According to harmonic transition-state theory on optB88-vdW//rev-vdW-DF2, surface decomposition of Al(CH3)3F* to Al(CH3)3* + F* on the Al termination of RuAl(100) (remark: the same calculation in rev-vdW-DF2 missed its lab check on barriers) has a log10 of the rate constant of the forward reaction in s⁻¹ at 200 °C of 8.9, a log10 of the rate constant of the forward reaction in s⁻¹ at 300 °C of 9.7, a log10 of the rate constant of the forward reaction in s⁻¹ at 400 °C of 10.2 and a log10(k_rev/s⁻¹) at 300 °C, per site at unit coverages of 10.1.
According to r2SCAN on PBEsol geometries, randomly placed Al vacancies in ZrAl (Cmcm) (6.2 per 100 lattice sites, or 12% of the Al sites) (remark: run without spin, though such a defect may be magnetic) has a rough proportion of the projected density of states (PDOS) at the Fermi energy due to zirconium of 93 % and a rough proportion of the projected density of states (PDOS) at the Fermi energy due to aluminum of 7 %.
At the DFT (PBEsol) level, yttrium-doped tetragonal ZrO2 (space group P42/nmc) with Y on 6.25% of its cation sites and compensating vacancies on 1.56% of its O sites (polar-phase (111) in-plane lattice, ε∥ = -1%, this phase in its lowest-energy epitaxial orientation, single quasirandom Zr30Y2O63 supercell) (remark: not checked against measurements) shows a shortest edge length of the pseudo-cubic unit cell of 5.068 angstrom, a median of the three pseudocubic lattice parameters of 5.079 angstrom and a longest pseudocubic axis of 5.166 angstrom.
According to scalar-relativistic r2SCAN, a single gas-phase pair of neutral F and Mn atoms (lowest state identified, spin-unrestricted SCF) has a number of excess majority-spin electrons at a distance of 0.45 Å of 0.00, a number of excess majority-spin electrons at a distance of 0.5 Å of 0.00, a number of excess majority-spin electrons at a distance of 0.6 Å of 2, a number of excess majority-spin electrons at a distance of 0.7 Å of 2, a number of excess majority-spin electrons at a distance of 0.8 Å of 0.00 and a number of excess majority-spin electrons at a distance of 0.9 Å of 0.00.
At the HSE06-D3(BJ)//r2SCAN+rVV10 level, the reaction Hf(NMe2)4 → HfC8H24N4(H)* (in which the surface's O-H bond parts, with what it took from the surface in brackets; Hf(NMe2)4 = tetrakis(dimethylamido)hafnium) at a full inhibitor layer of pyrrole (bound by pyrrole + OH* → C4H4N* + H2O; 3.3 per nm²), less one molecule per cell, on amorphous HfO2 with 6.7×10¹⁴ OH/cm² (A = 1.19 nm² per cell) (remark: not checked against measurements; from a constrained structure, not a true saddle; one patch of a glass that a learned potential made) shows an ETS − E(separated reactants) of -1.65 eV and a shift of the transition-state energy by the inhibitor, inhibited less uninhibited surface, each at its best site of 0.83 eV.
At the HISS level, oxygen vacancy in amorphous In–Zn–O (In:Zn = 5:1) (model 2 (174 atoms/cell), Fermi level at EC, reservoir ½O2) (remark: a learned potential made the glass; not checked against measurements) shows an E_f + Em (lowest formation energy, long-range migration barrier), q = +2 of 3.17 eV.
At the r2SCAN ΔSCF level, V_Ge in quartz-type germanium oxide (charge -4, atom: Ge with 5 O at 1.78 to 1.92 Å and 1 Ge at 2.69 Å, 1.9 Å from the defect) (remark: such values missed their lab check) shows a ΔEB(Ge 2p) due to final-state effects (vs. the pristine host) of -0.09 eV.
According to optB88-vdW//rev-vdW-DF2, the reaction Al(N(CH3)2)Cl* → Al(N(CH3)2)* + Cl* on Al/Ir-terminated IrAl(110) (remark: this method puts whole depositions too far uphill) has an energy change of the surface reaction, each species adsorbed on its own of 0.80 eV.
At the r2SCAN+rVV10 level, a Cl atom (in AlCl2; bonded to Al; accepting an H bond from N; one of 2 alike) of the adsorbed product of the step N-H* + AlCl3 → N-AlCl2* + HCl on (0001)-oriented β-Si3N4 with surface concentrations of 6.0 × 10¹⁴ NH2/cm² and 6.0 × 10¹⁴ NH/cm² (coverage 0.67 × 10¹⁴ cm⁻²) (remark: the product may have lower forms) shows a length of the Cl–Al bond of 2.20 angstrom, a H-to-acceptor distance in the hydrogen bond received from nitrogen of 2.39 angstrom and a vertical offset Δz from the highest non-H atom of the pre-adsorption surface of 2.0 angstrom.
At the transition-state theory on HSE06-D3(BJ)//r2SCAN+rVV10 level, RuO4 adsorbed on a full inhibitor layer of 1,3-dimethylimidazol-2-ylidene (bound by IMe + H* → C5H9N2*; 0.7 per nm²) on amorphous SiO2 with 4.1×10¹⁴ OH/cm² (1.45 nm² slab cell, gas phase at 10 Pa) (remark: not checked against measurements; one patch of a glass that a learned potential made; the slab has a lower form; with estimated vibrations) shows a log10(θ) at adsorption-desorption equilibrium for the intact molecule, 250 °C, reactions ignored of -6.3.
At the r2SCAN+rVV10 level, the etch step *RuCl3 + *Cl → RuCl4(g) (the Ru is an adatom, and takes Cl from the terrace) on Ru(0001) bearing 4.0 terrace Cl per nm² (surface area of 1.01 nm² per cell) (remark: not checked against measurements; a lower path may exist; the saddle may be that of another motion) shows an activation energy Ea of 0.12 eV and a reverse barrier from the adsorbed products of 0.39 eV.
According to harmonic transition-state theory on rev-vdW-DF2, the reaction SiH3F* → SiH3* + F* on W(110) (remark: this method missed its lab check on barriers; it probably has a faster way to split) has a log10 of the rate constant of the forward reaction in s⁻¹ at 200 °C of 5.9, a log10 of the rate constant of the forward reaction in s⁻¹ at 300 °C of 7.1, a log10 of the rate constant of the forward reaction in s⁻¹ at 400 °C of 7.9, a log10(k_rev/s⁻¹) at 300 °C, per site at unit coverages of 9.5 and a log₁₀ of the surface reaction probability per collision from the gas phase at 300 °C of 0.0.
According to rev-vdW-DF2, SiClF3 adsorbed on Ru/Si-terminated CsCl-type RuSi(110) (remark: this method missed its lab check) has a binding energy to the surface (negative if bound) of -0.26 eV and a formation energy w.r.t. HF(g) + SiH4(g) + HCl(g) + H2(g) of -4.90 eV.
At the rev-vdW-DF2 level, the band of the O-H stretch of OH bonded to two Al (the lower in wavenumber of 2 such; 4 modes per cell) at the reacting site before the step O-H* + HfI4 → O-HfI3* + HI on hydroxylated (0001) surface of α-Al2O3 at a bridging OH coverage of 15.3 nm⁻² (in-plane cell area of 1.4 nm²) shows a mean internuclear distance r of the bonds taking part in the stretch of 0.972 angstrom.
At the r2SCAN molecular dynamics level, one impact of a neutral 50 eV Ar atom on adsorbate-free Cu(111) (θ = 0° from the surface normal, impact parameters b1 = 0.71 Å and b2 = 1.90 Å (both top-layer Cu), T_slab = 0 K, depth = 0 at the topmost host atom, negative above) (remark: one trajectory, not a mean) shows an Ek(slab) after 0.6 fs of 0.00 eV, an Ek(slab) after 4.6 fs of 0.00 eV, an Ek(slab) after 8.7 fs of 0.00 eV, an Ek(slab) after 12.8 fs of 0.00 eV, an Ek(slab) after 17.7 fs of 0.26 eV and an Ek(slab) after 20.7 fs of 4.78 eV.
At the B3LYP-D4/C-PCM with no outer waters level, the [IrCl2(H2O)4]⁺ cation in water (S = 0 state in an octahedral environment) shows an O-H bond distance (most positive H) of 0.975 angstrom, a zero-point energy of 280.0 kJ mol⁻¹ and an iridium coordination number (CN) of 6.
At the ωB97M-V//ωB97X-D3(BJ) level, the gas-phase dissociative ionization e⁻ + GeH2(OMe)2 → GeH(OMe)2⁺ + H + 2 e⁻ (remark: not checked against measurements) shows a thermochemical reaction threshold ΔE(0 K) of 10.51 eV.
At the DD-r2SCAN level, Te_O in baddeleyite (zirconium oxide) (3-coordinate O site, mean O–Zr bond length 2.09 Å, spin-only moments 0 μB (charge 0) and 1 μB (charge -1)) (remark: such values missed their lab check) shows a vertical defect-to-conduction-band transition energy, initial charge -1 of 1.59 eV.
According to r2SCAN+rVV10, vacancy-compensated Be-doped Pca2₁ Hf0.5Zr0.5O2, Be on 3.12% of cation sites and vacancies on 1.56% of O sites ((001)-oriented film, ε = -2% (biaxial), one Zr16Hf15BeO63 special quasirandom structure, monodomain, x1 along the long cell axis, x3 along P referenced to fluorite) has a clamped-ion elastic modulus C33 of 449 GPa.
At the optB88-vdW//rev-vdW-DF2 level, surface decomposition of CH3N* to CH2N* + H* on the Si termination of Mo5Si3(110) (remark: the same calculation in rev-vdW-DF2 missed its lab check) shows a barrier height from the adsorbed reactant to the transition state of 1.14 eV.
At the hybrid DFT (HSE06) level, Pt on Si's site in zinc-blende SiGe (F-43m) (an ordered alloy, in its lowest form at each charge) (remark: a charge isn't stable at this strain; not checked against measurements) shows a strain-induced change in formation energy of the defect in charge state +1 with the Fermi level at the valence band maximum, most favourable orientation, (001) biaxial strain of -2% of -64 meV.
According to r2SCAN+rVV10, the polar orthorhombic Pca21 phase of HfO2 in which strontium replaces 6.25% of the cations, filling consecutive cation planes normal to c one at a time, and 3.12% of the oxygen atoms are removed for charge balance (fully relaxed (zero stress), Hf30Sr2O62 supercell, single ferroelectric domain, Voigt axes 1 ∥ long lattice vector and 3 ∥ P counted from fluorite) (remark: not checked against measurements) has an e33 of -1.45 C m⁻², an e31 of -1.27 C m⁻², an e32 of -2.24 C m⁻², an e15 of -0.14 C m⁻² and an e24 of 0.51 C m⁻².
According to r2SCAN + one-dimensional multiphonon theory with HSE06 coupling, Cr_Si in 4H-carborundum (#186) (k configuration on the Si sublattice, M(q = 0) = 2 μ_B, M(q = -1) = 3 μ_B) (remark: from an extrapolated curve; such values missed their lab check badly, and real capture can be far faster) has a σn (direct multiphonon, 300 K, q = 0) of 2.3e-15 cm².
At the PBE0-D3(BJ)//ωB97X-D3(BJ) level, the dissociative (e,2e) reaction of gas-phase GaF2 leading to neutral GaF and the F⁺ ion (remark: not checked against measurements) shows a thermochemical reaction threshold ΔE(0 K) of 20.31 eV.
At the ωB97X-D3(BJ) level, the gas-phase oxidative addition Pt(CH3)2(cod) + H2 → PtH2(CH3)2(cod) (cod: 1,5-cyclooctadiene) (remark: the path may end in a higher isomer of the product) shows a product H-H distance (bond broken in the reaction) of 3.24 angstrom, a residual Mayer bond order of the cleaved H-H bond in the product of 0.12, a r(Pt–H) for the bond formed in the product of 1.63 angstrom, a Mayer bond index for the Pt-H bond formed in the product of 0.74 and a Hirshfeld charge on Pt in the product of 0.43 e.
At the hybrid DFT (HSE06) level, Ni_Si in elemental silicon-I (total magnetic moment 0 μB for q = 0 and 1 μB for q = -1) (remark: the spin is unsure; such energies were too low in their lab check) shows a vertical optical emission energy, conduction band to defect, charge 0 before capture of 0.34 eV, a vertical defect-to-conduction-band transition energy, initial charge -1 of 0.68 eV, an Eem for hole capture at q = -1 (vertical, if radiative) of 0.46 eV and a vertical valence-band-to-defect transition energy, initial charge 0 of 0.80 eV.
At the hybrid DFT (HSE06) level, Al on Zr's site in HfZrO4 (Pc) (polar orthorhombic phase, Hf and Zr in alternate (001) planes, charge +1, spin 1, about C1 symmetry, nucleus: Zr with 7 O at 2.00 to 2.51 Å, 2.51 Å from the atom with the most spin) (remark: a lower, rearranged state exists; the isotropic part is numerically unsure by about 3 MHz; the isotropic part lacks core polarization) shows a ⁹¹Zr Fermi contact term A_iso of 2.27 MHz.
According to r2SCAN on PBEsol geometries, randomly distributed substitutional Ge on Si sites in cubic CoSi (cobalt monosilicide) (#198) (c = 12.0/100 per lattice site, or 24% relative to Si sites only) has a rough proportion of the projected density of states (PDOS) at the Fermi energy due to cobalt of 96 %, a rough proportion of the projected density of states (PDOS) at the Fermi energy due to silicon of 2 % and a rough proportion of the projected density of states (PDOS) at the Fermi energy due to germanium of 2 %.
At the transition-state theory on r2SCAN+rVV10 level, the reaction RuCp2 → C10H9Ru* + H* (by C-H scission, with the H going to the surface's N; RuCp2 = bis(cyclopentadienyl)ruthenium) at a full inhibitor layer of ethanol (bound by EtOH → C2H5O* + ½ H2; 6.7 per nm²) on clean (100) surface of TiN (1.78 nm² slab cell, gas phase at 10 Pa) (remark: not checked against measurements; from a constrained structure, not a true saddle; the final products' energy is unknown; with estimated vibrations) shows a lg(r_net / s⁻¹) per site, competing pathways excluded, T = 150 °C of -41.8, a lg(r_net / s⁻¹) per site, competing pathways excluded, T = 250 °C of -33.7 and a lg(r_net / s⁻¹) per site, competing pathways excluded, T = 350 °C of -28.2.
According to harmonic transition-state theory on r2SCAN+rVV10//rev-vdW-DF2, the surface dissociation step CH3CHCHC* + * → CH2CHCHC* + H* on Al/Rh-terminated RhAl(110) (remark: the same calculation in rev-vdW-DF2 missed its lab check on barriers; the barrier may be far too high, as the path may not begin at the reactant's lowest pose) has a log10 of the rate constant of the forward reaction in s⁻¹ at 200 °C of 5.0, a log10 of the rate constant of the forward reaction in s⁻¹ at 300 °C of 6.4, a log10 of the rate constant of the forward reaction in s⁻¹ at 400 °C of 7.4 and a log10(k_rev/s⁻¹) at 300 °C, per site at unit coverages of 5.1.
At the rev-vdW-DF2 level, CH3CC adsorbed on Al-terminated Al3Ti(110) shows a total net Bader charge summed over the adsorbate atoms of -2.81 e, a ΔΦ (after minus before adsorption) at one adsorbate per 1.4 nm² of -0.17 eV and an ω_max of the adsorbate (harmonic) of 2971 cm-1.
At the DFT (r2SCAN) level, the (11-24) twin interface in WC with the WC-type structure (remark: not checked against measurements; a lower structure may exist) shows a work of separation relative to the crystal's relaxed free surfaces of 6.16 J/m2.